Fe₂BaP₂I₂ in #71 (ferromagnetic) was studied in PBEsol, where its formation energy equals -0.46 eV per atom.
Within PBEsol, GaScAu₂S₄ in #164 (remark: doubtful: it includes the strain energy of another functional's geometry) is found to have a formation energy of -0.80 eV per atom.
TaSe₂ (tantalum diselenide) in #205 was studied in PBEsol, where its N(E) within ~0.4 eV of E_F equals 0.991 states/eV per atom.
Within PBEsol, HfAs in #225 is found to have a N(E) within ~0.2 eV of E_F of 0.445 states/eV per atom, an average electron speed at the Fermi level of 8.434 10⁵ m/s, a polycrystalline shear modulus in the Voigt-Reuss-Hill approximation of 65.11 GPa, a Young's modulus E in the Hill approximation of 168.8 GPa, a C11 of 348.5 GPa and a C12 of 32.54 GPa.